DFT results

| crystal | system | theory | mean Bader charge before modification of surface Ga bonded to 1 Cl of the added atoms [e] | mean Bader charge of surface Ga bonded to 1 added Cl, after modification [e] | mean Ga–N back-bond length before modification, for back bonds that stay intact, surface Ga bonded to 1 of the added Cl [Å] | avg. Ga-N back bond length, modified surface, intact bonds, surface Ga with 1 added Cl [Å] |
|---|---|---|---|---|---|---|
| GaN(101̄0) with one OH on each top Ga and one H on each top N, after 2.0 OH per nm² are replaced by Cl | in-plane supercell area: 0.99 nm2 | r2SCAN+rVV10 | 1.75 | 1.67 | 1.946 | 1.941 |